Calculated properties

Task: estimate the r²SCAN result for interstitial F at the metastable form of the coincidence interface of C54 TiSi2(001) with N-terminated TiN(111) (one solute per 1.38 nm² of interface, 7:19 surface-cell match, rotation angle 4.2°, TiN under -3.1% and -3.6% in-plane strain, a shortest, c longest) (remark: this method missed its lab check; an idealized interface, with no sites tried inside the TiN; the clean interface may be only metastable; the fracture surfaces are metastable; the host has moments that may be an artifact; the conductor would break within itself first).
Answer: Rice-Wang change in the work of separation per solute atom (negative if embrittling) (solute on the TiSi2 fracture surface) -2.82 eV and change in the work of separation per area (solute on the TiSi2 fracture surface) -0.33 J/m²

Task: estimate the rev-vdW-DF2 + harmonic transition-state theory result for inward diffusion of Cl at the Si/Ti-terminated C54-TiSi2(131) surface (axes a < b < c, 1.4 Cl atoms/nm², from its most stable site on the surface to that 2.15 to 4.3 Å deep) (remark: not checked against measurements; rough, as the saddle is mainly a motion of other atoms; the saddle leads to a state with a displaced host atom).
Answer: log10 of the rate constant in s⁻¹ (200 °C) -56.9, log10 of the rate constant in s⁻¹ (300 °C) -45.0 and log10 of the rate constant in s⁻¹ (400 °C) -36.6

Task: estimate the r²SCAN result for a Ga atom (neighbours O at 1.85, 1.86, 1.89, 1.91 and 2.05 Å; nearest metal Ga at 2.79 Å; 2.59 Å from the defect) at interstitial H (charge +1; as a hydroxyl; nearest metals Ga at 2.3 Å, Ga at 2.6 Å, Ga at 2.8 Å, Ga at 2.8 Å and Ga at 2.8 Å) in indium gallium oxide (amorphous, 1 In per 5 Ga) (remark: not checked against measurements; a learned potential made the glass; without the cell's charged background, about 0.2 eV higher per unit of positive charge; with the core hole its sign may differ).
Answer: initial-state Ga 1s binding-energy shift (relative to its element's mean in the defect-free film) 0.27 eV and initial-state Ga 1s binding-energy shift (relative to the same atom without the defect) 0.44 eV

Task: estimate the r2SCAN+rVV10//rev-vdW-DF2 result for SiI3OC(CH3)(CHC(CH3)(O)) adsorbed on Ni/Si-terminated NiSi(010) (axes b < a < c) (remark: the same calculation in rev-vdW-DF2 missed its lab check; a lower, chelated state may have been missed).
Answer: adsorption energy (negative if bound) -3.32 eV and formation energy (against CH4(g), H2O(g), SiH4(g), HI(g) and H2(g)) 0.17 eV